When rhombohedral CdAlSbTe [R3m] is calculated with r2SCAN+rVV10, the bulk modulus is 49 GPa.